First-principles data

rhombohedral TlErTe₂ (#166) | r2SCAN+rVV10 | root-mean-square displacement of Tl along one axis at 0 K 0.045 Å | root-mean-square displacement of Er along one axis at 0 K 0.037 Å | root-mean-square displacement of Te along one axis at 0 K 0.040 Å
In2(CN2)3 (R-3c) | DFT-r2SCAN | root-mean-square displacement of In along one axis at 0 K 0.036 Å | root-mean-square displacement of C along one axis at 0 K 0.058 Å | root-mean-square displacement of N along one axis at 0 K 0.064 Å